formula  space group  case  theory  N(E) within ~0.4 eV of EF [states/eV per atom]  spin polarisation of the electronic states near the Fermi level [%]  total spin magnetic moment of the cell [μB]  maximum local spin moment [μB]
MnWO4  P-1  neutral W vacancy, 36-atom cell  HSE06  0.047  98.75  2  4.476